According to HSE12s, ScZnIn [F-43m] has a lowest optical phonon frequency at Γ (imaginary shown as negative) of 167.0 cm^-1.
According to DFT (PBEsol), Ta3TiCN3 [Pm] has a θD^el of 603.1 K.
According to DFT (r2SCAN), CuAgP [F-43m, No. 216] has a density of states within about 0.4 eV of the Fermi energy of 0.419 states/eV per atom, a maximum zone-centre phonon frequency ω_max of the modelled cell of 284.4 cm^-1 and an enthalpy of mixing ΔH_mix from the Fm-3m end members Cu2P and Ag2P of 99.73 meV per atom.
According to HSE06+D3(BJ), Sc2SiGeSe6 [R3, No. 146] (-3% biaxial strain in the (0001) plane) has a theoretical Eg^dir of 1.915 eV, a strain energy of 17.76 meV per atom and an average of the two in-plane principal stresses (tension taken as positive) of -4.269 GPa.
At the DFT (PBEsol) level, Ba3GaN3 [P6_3/m, No. 176] shows a lowest optical phonon frequency at Γ (imaginary shown as negative) of 66.77 cm^-1, an average κL at room temperature of 2.136 W/m-K, a κ_lat ⊥ c at room temperature of 1.673 W/m-K, a lattice thermal conductivity parallel to c (300 K) of 3.062 W/m-K and an orientation-averaged phonon thermal conductivity at room temperature for isotopically pure material of 2.140 W/m-K.
According to vdW-DF, Ba3SrTa2O9 [P-3m1, No. 164] has a theoretical Eg^dir of 3.381 eV.
According to PET-OMat-S (machine-learned potential), Hf3TiC2N2 [P4/mmm] has a mean atomic volume of 12 A^3/atom.
At the HISS+SOC level, Ta6Te3S [Amm2, No. 38] (-2% uniaxial strain along [010]) shows a density of states within about 0.2 eV of the Fermi energy of 0.421 states/eV per atom.
At the DFT (r2SCAN) level, RuNiGe2 [P4/mmm] shows a ΔHf of -0.1 eV/atom.
At the hybrid DFT (HSE06) level, NaGaSnO4 [I-4] shows a conduction-band effective mass of 0.41 m_e.
According to RPA@r²SCAN, VCrB [Ima2, No. 46] has a ΔHf of -0.5 eV/atom.
According to DFT (LDA), Ti2PdSi2 [Immm, No. 71] has a density of states within about 0.2 eV of the Fermi energy of 0.730 states/eV per atom.
According to DFT (PBEsol), ZrTaNiSi3 [Amm2] (remark: without LO-TO splitting) has a maximum zone-center phonon frequency (no LO-TO splitting) of 391 cm^-1.
At the hybrid DFT (HSE06) level, Ru3Pt2Ni [P4/mmm] (-0.75% biaxial strain in the (100) plane) shows a theoretical band gap of 0.0 eV.
According to PET-OMat-S (machine-learned potential), HgPb2ZnTe4 [C2/m, No. 12] (remark: without LO-TO splitting) has a maximum zone-center phonon frequency (no LO-TO splitting) of 117 cm^-1.
At the N12 level, Ba2AuO2Cl [R-3m, No. 166] (-1% biaxial strain in the (11-20) plane) shows a theoretical band gap of 2.5 eV.
At the hybrid DFT (HSE06) level, Cu2HgSiSeS2Te [Cm] (-1.5% uniaxial strain along [100]) shows a theoretical Eg^dir of 1.255 eV, a strain energy of 1.525 meV per atom and a uniaxial stress σ (positive in tension) of -1.436 GPa.
At the DFT (LDA) level, MgCdSe2 [Pmn2_1, No. 31] shows a mean atomic volume of 24 A^3/atom.
At the DFT (r2SCAN) level, PdAgO2 [Pmmm, No. 47] (-1% biaxial strain in the (001) plane) shows a mean atomic volume of 13 A^3/atom.
According to hybrid DFT (HSE06), GaAl3P3Sb [Cm, No. 8] (-3% uniaxial strain along [010]) has a lowest optical phonon frequency at Γ (imaginary shown as negative) of 63.10 cm^-1.
At the hybrid DFT (HSE06) level, Ca2CoO3 [Immm, No. 71] shows a Hill-averaged shear modulus GH of 79.28 GPa, an E_VRH of 197.6 GPa, a largest local spin magnetic moment μ_spin of 0.934 μ_B, a Hill-averaged Poisson ratio of 0.246, a vL (polycrystal) of 7.473 km/s and a polycrystalline transverse sound velocity of 4.335 km/s.
At the hybrid DFT (HSE06) level, HfGa2Al3 [P-4m2, No. 115] shows a lowest optical phonon frequency at Γ (imaginary shown as negative) of 89.57 cm^-1.
At the hybrid DFT (HSE06) level, Rb2AuF [R-3m, No. 166] shows a theoretical band gap of 2.3 eV.
At the DFT (r2SCAN) level, SrMg2TeO6 [R-3, No. 148] (at 10 GPa) (remark: without LO-TO splitting) shows a maximum zone-center phonon frequency (no LO-TO splitting) of 809 cm^-1.